DFT results

crystal; space group; case; functional; remark; result
gaseous InMe2(nPr); -; name: dimethyl(propyl)indium; ωB97X-D3(BJ); -; "Hirshfeld atomic charge of In 0.57 e; sum of Hirshfeld atomic charges within each CH3 ligand -0.20 e; Hirshfeld charge on the propyl ligand -0.17 e"
Co/Cu(100), single adatom at a close-packed step; -; -; transition-state theory on r2SCAN+rVV10; this method missed its lab check on barriers; "hopping rate per path along the step edge, at its foot, at 25 °C 1.2e+06 s⁻¹; hopping rate per path along the step edge, at its foot, at 100 °C 2.5e+07 s⁻¹; hopping rate per path along the step edge, at its foot, at 250 °C 7.7e+08 s⁻¹; hopping rate per path along the step edge, at its foot, at 400 °C 5.2e+09 s⁻¹"
m-phase Hf0.5Zr0.5O2 (P21/c) with a cerium content of 6.25% of all cations; -; on a (001) polar-phase template at -2% epitaxial strain, in its own energetically favored orientation, one Hf15Zr15Ce2O64 quasirandom configuration; r2SCAN+rVV10; -; "effective coordination of O atoms 3.4; mean bond length around O 2.123 Å"
hydroxyl-covered β-Ga2O3(010) surface bearing 5.8 terminal and 5.8 bridging OH groups nm⁻²; -; "reaction O-H* + (O)2GaMe* → (O)3Ga* + CH4 (later ligand exchange; following O-H* + GaMe3 → O-GaMe2* + CH4 and then O-H* + O-GaMe2* → (O)2GaMe* + CH4; the grafted Ga is bonded to two O and two OH of the surface), 1.37 nm² surface cell"; RPBE//r2SCAN+rVV10; not checked against measurements; "reaction energy with products at infinite separation 0.09 eV; energy change of reaction up to the adsorbed products 0.26 eV; desorption energy of the gas-phase product -0.17 eV"
dissociation of adsorbed NH3 into adsorbed NH2 and H on Mo(110) with 2.3 preadsorbed Cp ligands per nm²; -; surface cell area 1.75 nm²; optB88-vdW//rev-vdW-DF2; not checked against measurements; ΔEr (each adsorbed species calculated separately) -0.92 eV
amorphous Al2O3 with 7.2 OH per nm²; -; reaction O-H* + HfCp2Me2 → O-Hf(C5H5)2Me* + CH4 (HfCp2Me2 = bis(cyclopentadienyl)dimethylhafnium), 1.11 nm² cell; rev-vdW-DF2//r2SCAN+rVV10; "r2SCAN+rVV10 missed its lab check on barriers; one patch of a glass that a learned potential made; the slab has a lower form"; energy of the transition state with respect to the separated reactants -0.60 eV
solid Ru(C16H36Si4)(CO)3 (C16H36Si4 has SMILES C[Si](C)(C)C1=C([Si](C)(C)C)C([Si](C)(C)C)=C1[Si](C)(C)C); -; P21/c phase, molecular solid, 4 formula units in each primitive cell; r2SCAN+rVV10//rev-vdW-DF2; the same calculation in rev-vdW-DF2 missed its lab check on differences between like compounds; "static-lattice sublimation energy 134.7 kJ/mol; ΔH_subl at 298 K (est., static energy less 2RT) 129.7 kJ/mol"
InGaZnO4; P2/m; N on O's site next to a vacancy of O, with its cations ordered, in its lowest form at each charge; DD-r2SCAN; "its two charges lie on unlike sites or axes; not checked against measurements"; "charge-state transition level (-/+) referenced to the VBM 3.47 eV; shift per unit pressure of the (+1/-1) defect level measured from the valence band edge, ET − EV -21 meV/GPa; d[EC − ε(+1/-1)]/dP 44 meV/GPa"
La–Hf pair (neutral atoms, isolated); -; lowest-energy spin-unrestricted solution found; scalar-relativistic r2SCAN; -; "expectation value of the total spin-squared operator S² at r = 1.5 Å 3.76; expectation value of the total spin-squared operator S² at r = 1.6 Å 3.77; expectation value of the total spin-squared operator S² at r = 1.8 Å 0.76; expectation value of the total spin-squared operator S² at r = 2 Å 0.81; expectation value of the total spin-squared operator S² at r = 2.2 Å 0.77; expectation value of the total spin-squared operator S² at r = 2.4 Å 0.76"
the reaction CH3CH(CH2)NC(CH3)NCH(CH3)CH3* → CH3CH(CH3)NC(CH3)N* + CH3CHCH2* on Al/Ni-terminated NiAl(110); -; -; RPBE//rev-vdW-DF2; -; activation energy (Ea) relative to the adsorbed reactant state 0.94 eV
hydroxylated monoclinic ZrO2(-111), with 4.5 bridging OH per nm²; -; "surface Zr atom (bonded to 6 O, and to S of the adsorbate; 1.2 Å below the adsorbate-free surface's top heavy atom) beside reacted BuSH (split into C4H9S (on Zr) and H (on O)), coverage 0.75 per nm²"; r2SCAN ΔSCF on r2SCAN+rVV10 geometries; "its lab check passed, but had no case like this; other products may be lower; less sure for a transition metal in a compound"; "ΔEB(Zr 3d5/2) relative to the substrate line -0.07 eV; initial-state component of the Zr 3d5/2 binding energy shift with respect to the substrate line 0.01 eV; Zr 3d5/2 final-state shift vs. the substrate line -0.08 eV"
CH2CHCH2 on the (211) surface of iridium; -; -; rev-vdW-DF2; this method missed its lab check; formation energy (reference species: CH4(g), H2(g)) 0.79 eV
C54 TiSi2(001) / 7 atomic planes of Ti-terminated rock-salt TiN(111) / C54 TiSi2(001) junction; -; bottom crystal first, 3:7:3 matched surface cells, up to 3% strain, close-packed rows rotated 18° in the second crystal and 18° from those in the third, indexed with a < b < c; RPBE; "the same calculation in r2SCAN missed its lab check; an idealized interface"; work of adhesion, TiN and upper TiSi2 3.35 J/m^2
wurtzite-type Al0.67Sc0.33N with gallium substituted on 16.7% of the cation sites; -; (0001) film, -1% biaxial strain, one Al24Sc16Ga8N48 SQS; r2SCAN+rVV10; -; "crystal volume per cation-sublattice site 23.18 Å^3; ratio of lattice constants c/a 1.578; mean wurtzite u value 0.3871; mean biaxial stress (tension positive) -3.1 GPa"
AlOF in the amorphous phase; -; ligand transfer F* + Hacac → acac* + HF, which hands acac to a top Al atom (originally bonded to 4 F and 2 O), 1.39 nm² surface cell; ωB97M-V//r2SCAN+rVV10; "r2SCAN+rVV10 missed its lab check on barriers; a higher saddle may lie on the way; a lower path may exist; one site of one small amorphous model; other bonds change too; the barrier may be largely the molecule's release from another site; the starting site has a lower form"; reverse reaction barrier with the products still adsorbed 0.13 eV
the reaction Ti(NH2)F4* → Ti(NH2)F3* + F* on N/Ti-terminated TiN(100); -; -; rev-vdW-DF2; this method missed its lab check; activation energy (Ea) relative to the adsorbed reactant state 1.34 eV